GGA-PBEsol gives ordered LiI0.25Cl0.75 (Pm-3m, cubic) (remark: doubtful: the cell and its end members may not have kept one structure) a formation energy referenced to the Fm-3m phases of LiCl and LiI of 68.59 meV atom⁻¹.